crystal & symmetry & system & functional & quadrupole coupling constant C$_Q$(²⁷Al) [MHz] & N↑ − N↓ in the atom's Voronoi cell [electrons] \\
\hline
alpha-Al2O3 & R-3c & interstitial O next to interstitial O, charge +2, spin 1, about C1 symmetry, nucleus: Al with 6 O at 1.83 to 2.00 Å, 1.86 Å from the atom with the most spin & PBEsol on HSE06 geometries & -3.36 & -0.003 \\